Simulation summary

compound  symmetry  functional  V/N [Å^3/atom]
manganese zinc sulfide MnZnS2  P4/mmm  PET-OMat-S (machine-learned potential)  17.0
sodium lithium gallium hydride NaLiGaH2  I4mm  PBE  13.0